Computed values

r²SCAN predicts that interstitial zirconium atom at a 90° Shockley partial dislocation in Si [Fd-3m, #227] (Burgers vector 1/6⟨112⟩, line along ⟨110⟩, glide plane (111), core structure: glide set, with the double-period reconstruction, one defect per 15.4 Å of line) (remark: this method missed its lab check) has an E_b to the dislocation (q = +1, E_b > 0 attractive) of 0.96 eV and an E_b to the dislocation (q = 0, E_b > 0 attractive) of 1.23 eV.